Calculated properties

- HfSi2 on AlGaAs2(110): r²SCAN with HSE06 band edges (remark: this method failed a lab check: a barrier's change between two contacts on one III–V crystal; this method failed a lab check: a barrier's change between two nitrides or other such compounds on Si or Ge) n-type barrier height 0.62 eV, p-type barrier height 1.12 eV
- PtGe₂ on 3C-SiC(110): r²SCAN with HSE06 band edges (remark: this method failed its lab check) n-type barrier height 0.52 eV, p-type barrier height 1.70 eV
- P63/mcm Sc5Ge3(10-10) on R-3 CaSnO3(01-12): r²SCAN+rVV10 with HSE06 band edges (remark: this method failed a lab check: a barrier's change between two metals on one substrate) n-type barrier height 0.49 eV, p-type barrier height 4.31 eV
- Pbcn V2C(010) on Pm-3m Ca3SnO(110): r²SCAN+rVV10 with HSE06 band edges (remark: this method failed a lab check: a barrier's change between two metals on one substrate) n-type barrier height 0.54 eV, p-type barrier height -0.30 eV
- α-FeSi₂ on ZnS(110): r²SCAN with HSE06 band edges (remark: this method failed a lab check: a barrier's change between two contacts on one III–V crystal; this method failed a lab check: a barrier's change between two nitrides or other such compounds on Si or Ge) n-type barrier height 1.58 eV, p-type barrier height 1.78 eV
- Im-3m W(110) on P63mc Al4SiC4(10-10): r²SCAN+rVV10 with HSE06 band edges (remark: this method failed a lab check: a barrier's change between two metals on one substrate) n-type barrier height 0.76 eV, p-type barrier height 1.17 eV
- TaNi₂ on α-Ga₂O₃(0001): r²SCAN with HSE06 band edges (remark: this method failed its lab check) n-type barrier height 0.38 eV, p-type barrier height 4.24 eV
- Im-3m Li(110) on Fm-3m CrN(100): r²SCAN+rVV10 with HSE06 band edges (remark: this method failed a lab check: a barrier's change between two metals on one substrate) n-type barrier height 0.63 eV, p-type barrier height 0.99 eV
- Hf₅Si₃ on Si(110), with interfacial C: r²SCAN with HSE06 band edges (remark: this method failed its lab check) n-type barrier height 0.82 eV, p-type barrier height 0.29 eV
- Pd₅B₂ on InAlP₂(001): r²SCAN with HSE06 band edges (remark: this method failed its lab check) n-type barrier height 1.16 eV, p-type barrier height 1.07 eV
- CoZn₁₃ on 3C-SiC(110): r²SCAN with HSE06 band edges (remark: this method failed its lab check) n-type barrier height 0.67 eV, p-type barrier height 1.55 eV
- anti-ThCr2Si2-type Gd₂BiO₂(001)/cubic CoAl₂O₄(100) Schottky contact: r²SCAN+rVV10 with HSE06 band edges (remark: this method failed a lab check: a barrier's change between two metals on one substrate; 4f levels left out) n-type barrier height 2.84 eV, p-type barrier height 2.25 eV